compound; case; theory; remark; result
clean α-Al2O3(0001); Cl atom (bonded to O of the surface) of reacted Cl2 (split into Cl (on O) and Cl (on Al)), coverage 0.73 per nm²; PBEsol ΔSCF on r²SCAN+rVV10 geometries; "its lab check passed, but had no case like this; other products may be lower; less sure, as electrons probably drifted into a level that the hole pulls down"; Cl 2p3/2 binding energy (referenced to the vacuum level of the adsorbate-free surface, calibrated to one measured line) 205.13 eV
bare m-HfO2(001) surface; "Cl atom (in Cl3Ti; bonded to Ti, and to Hf of the surface) of reacted TiCl4 (split into Cl3Ti (on Hf and O) and Cl (on Hf)), coverage 0.95 per nm²"; r²SCAN ΔSCF on r²SCAN+rVV10 geometries; "its lab check passed, but had no case like this; the surface is metastable, as it has a lower form; other products may be lower"; Cl 2p3/2 binding energy (referenced to the vacuum level of the adsorbate-free surface, calibrated to one measured line) 204.55 eV
a-InGaZnO4 with OH coverage of 6.9 nm⁻²; Cl atom (bonded to B) of intact adsorbed BCl3, coverage 0.86 per nm²; r²SCAN ΔSCF on r²SCAN+rVV10 geometries; "its lab check passed, but had no case like this; one small patch, and a learned potential made the glass; the surface is metastable, as it has a lower form; a bond of the surface opens"; Cl 2p3/2 binding energy (referenced to the vacuum level of the adsorbate-free surface, calibrated to one measured line) 204.07 eV
α-cristobalite SiO2(101) with 4.9 single silanols per nm²; "Cl atom (in Cl4H2NSi2; bonded to Si; Cl-Si 2.05 Å) of the adsorbed product of the step O-Si(SiCl3)Cl2* + NH3 → O-Si(SiCl3)Cl(NH2)* + HCl (earlier: Si2Cl6 binds at O-H and loses Cl as HCl; SiCl3 = trichlorosilyl), coverage 0.61 per nm²"; r²SCAN ΔSCF on r²SCAN+rVV10 geometries; "its lab check passed, but had no case like this; the product may have lower forms"; Cl 2p3/2 binding energy (referenced to the vacuum level of the adsorbate-free surface, calibrated to one measured line) 205.72 eV
β-Si3N4(0001) surface with 6.0 NH2 and 6.0 NH groups per nm²; "Cl atom (bonded to Al; accepting an H bond from N; one of 2 alike) of intact adsorbed AlMeCl2, coverage 0.67 per nm²"; r²SCAN ΔSCF on r²SCAN+rVV10 geometries; its lab check passed, but had no case like this; Cl 2p3/2 binding energy (referenced to the vacuum level of the adsorbate-free surface, calibrated to one measured line) 202.92 eV
Si(100)-(2×1), with one OH and one H on each dimer, and every OH on the same side of the row; "Cl atom (in AlCl; bonded to Al) of the adsorbed product of the step O-H* + O-AlCl2* → (O)2AlCl* + HCl (earlier: AlCl3 monomer binds at O-H and loses Cl as HCl), coverage 0.85 per nm²"; HSE06 ΔSCF on r²SCAN+rVV10 geometries; "its lab check passed, but had no case like this; the product may have lower forms"; Cl 2p3/2 binding energy (referenced to the vacuum level of the adsorbate-free surface, calibrated to one measured line) 204.78 eV
0.5 ML O(3-fold hollow)/Mo(110)-(2×1); "Cl atom (in Cl4Ta; bonded to Ta; one of 2 alike) of reacted TaCl5 (split into Cl4Ta (on Mo and O) and Cl (on Mo)), coverage 0.89 per nm²"; r²SCAN ΔSCF on r²SCAN+rVV10 geometries; "its lab check passed, but had no case like this; other products may be lower"; binding energy of the Cl 2p3/2 photoemission line (zero at the Fermi level, calibrated using one measured line) 198.40 eV
Ru(0001), with a quarter layer of O in hcp hollows (2×2); Cl atom (bonded to 3 Ru of the surface) of reacted TiCl4 (split into Cl3Ti (on O and Ru) and Cl (on Ru)), coverage 0.99 per nm²; r²SCAN ΔSCF on r²SCAN+rVV10 geometries; "its lab check passed, but had no case like this; other products may be lower"; binding energy of the Cl 2p3/2 photoemission line (zero at the Fermi level, calibrated using one measured line) 198.76 eV
adsorbate-free Ir (111) facet; Cl atom (bonded to 3 Ir of the surface) of reacted GaCl3 (split into Cl2Ga (on Ir) and Cl (on Ir)), coverage 0.98 per nm²; RPBE ΔSCF on r²SCAN+rVV10 geometries; "its lab check passed, but had no case like this; other products may be lower"; binding energy of the Cl 2p3/2 photoemission line (zero at the Fermi level, calibrated using one measured line) 198.84 eV
clean RuAl(110) surface; "Cl atom (bonded to W, and to Ru of the surface; Cl-W 2.32 Å, Cl-surface Ru 2.41 Å) of intact adsorbed WOCl4, coverage 1.00 per nm²"; RPBE ΔSCF on r²SCAN+rVV10 geometries; "its lab check passed, but had no case like this; at best metastable, as a reacted form is lower"; binding energy of the Cl 2p3/2 photoemission line (zero at the Fermi level, calibrated using one measured line) 199.25 eV
adsorbate-free hexagonal La2O3(0001); Cl atom (bonded to 3 La of the surface) of the adsorbed product of the step MoO2Cl2 → MoO2Cl* + Cl*, coverage 0.83 per nm²; r²SCAN ΔSCF on r²SCAN+rVV10 geometries; "its lab check passed, but had no case like this; the product may have lower forms; a little less sure, as it converged slowly"; Cl 2p3/2 binding energy (referenced to the vacuum level of the adsorbate-free surface, calibrated to one measured line) 203.16 eV
adsorbate-free Co (0001) facet; "Cl atom (in AlCl; bonded to Al) of reacted AlCl3 (split into AlCl (on Co) and 2 × Cl (on Co)), coverage 1.19 per nm²"; RPBE ΔSCF on r²SCAN+rVV10 geometries; "its lab check passed, but had no case like this; other products may be lower"; binding energy of the Cl 2p3/2 photoemission line (zero at the Fermi level, calibrated using one measured line) 198.93 eV
clean NiAl(110) surface; "Cl atom (bonded to Mo, and to Al of the surface; Cl-Mo 2.68 Å, Cl-surface Al 2.25 Å) of intact adsorbed MoOCl4, coverage 1.08 per nm²"; RPBE ΔSCF on r²SCAN+rVV10 geometries; "its lab check passed, but had no case like this; may be in another magnetic state; at best metastable, as a reacted form is lower"; binding energy of the Cl 2p3/2 photoemission line (zero at the Fermi level, calibrated using one measured line) 198.34 eV
bare CoSi2(111), ending in a Si-Co-Si trilayer; "Cl atom (bonded to Si; one of 2 alike) of intact adsorbed SiCl2, coverage 0.91 per nm²"; PBEsol ΔSCF on r²SCAN+rVV10 geometries; its lab check passed, but had no case like this; binding energy of the Cl 2p3/2 photoemission line (zero at the Fermi level, calibrated using one measured line) 198.98 eV
bare Cu(111); "Cl atom (bonded to Si; one of 2 alike) of intact adsorbed SiCl2, coverage 1.14 per nm²"; PBEsol ΔSCF on r²SCAN+rVV10 geometries; "its lab check passed, but had no case like this; at best metastable, as a reacted form is lower"; binding energy of the Cl 2p3/2 photoemission line (zero at the Fermi level, calibrated using one measured line) 198.85 eV
clean NiSi(010) surface (indexed in Pnma with b as the shortest axis); "Cl atom (bonded to Mo, and to Si of the surface; one of 2 alike) of intact adsorbed MoOCl4, coverage 0.89 per nm²"; PBEsol ΔSCF on r²SCAN+rVV10 geometries; "its lab check passed, but had no case like this; the thin slab distorts; the surface is metastable, as it has a lower form; at best metastable, as a reacted form is lower"; binding energy of the Cl 2p3/2 photoemission line (zero at the Fermi level, calibrated using one measured line) 199.05 eV
clean AlN(10-10) surface; "Cl atom (in ClMoO2; bonded to Mo) of the adsorbed product of the step MoO2Cl2 → MoO2Cl* + Cl*, coverage 1.08 per nm²"; PBEsol ΔSCF on r²SCAN+rVV10 geometries; "its lab check passed, but had no case like this; the product may have lower forms"; Cl 2p3/2 binding energy (referenced to the vacuum level of the adsorbate-free surface, calibrated to one measured line) 203.70 eV